Computed values

hafnium oxysulfide (space group P2_13), O-site F (F_O) by a hydrogen-like model (on r²SCAN+rVV10's band mass) → donor level below the conduction-band bottom, by HSE06 0.05 eV, defect's deepest level by HSE06, from the nearer band edge 0.05 eV
sodium orthosilicate (space group C2/c), O-site F (F_O) by the study of a defect in HSE06 (on r²SCAN's structures) → donor level below the conduction-band bottom, by HSE06 0.58 eV, defect's acceptor level by HSE06, above the valence-band top 4.33 eV, defect's deepest level by HSE06, from the nearer band edge 0.58 eV